Calculated properties

When a two-dimensional (2D) nanosheet of PbSe in Cmcm (2 layers thick) is calculated with PW91, the electron affinity χ is 3.41 eV. Experimentally, PbSe (Fm-3m) has an electron affinity of 4.2 eV.

We ran TPSS on the (100) surface of CsCNS in Pnma (8.2 Å film) and found that its electron affinity χ is 1.11 eV.

When the (10-11) face of Ga2Se3 in R-3c (film thickness 8.0 Å) is calculated with GGA-PBEsol, the electron affinity χ is 5.02 eV.

We ran GGA-PBE on the (1 0 0) face of TiGeO4 in Pmn21 (film thickness 4.4 Å) and found that its electron affinity χ is 5.64 eV.

When a sheet of BP is calculated with HSE, the electron affinity χ is 4.08 eV.

We ran LDA on a two-dimensional (2D) nanosheet of InSb2S4Cl in C2/m (thickness 1 layer) and found that its electron affinity χ is 4.78 eV.

We ran LDA on a two-dimensional (2D) nanosheet of ordered GeS0.5Se0.5 in Pmc21 (4 layers thick) (remark: doubtful) and found that its electron affinity χ is 3.72 eV.

We ran revPBE on the (10-10) face of LuF3 in P-3m1 (film thickness 10.1 Å) and found that its electron affinity χ is 1.62 eV.

We ran LDA on the (001) surface of LaNbO4 in I41/a (14.7 Å film) and found that its electron affinity χ is 3.41 eV.

When the (1 0 0) face of ordered Hf0.5Zr0.5O2 in Cmmm (film thickness 6.8 Å) is calculated with GGA-PBE, the electron affinity χ is 3.36 eV.

When the (1 1 0) face of zincblende BN (film thickness 16.7 Å) is calculated with r²SCAN, the electron affinity χ is 3.83 eV. Experiment gives BN (cubic, F-43m) an electron affinity of -0.3 eV.

We ran LDA on the (1 0 0) face of t-HfO2 (film thickness 8.9 Å) and found that its electron affinity χ is 2.21 eV. As measured, HfO2 (phase not stated) has an electron affinity of 2.7 eV.